Sr5Ca (space group Pmmn) | DFT (r2SCAN) | logarithmic volume derivative of the magnetic moment: 3.30 | bulk modulus under hydrostatic loading: 12.1 GPa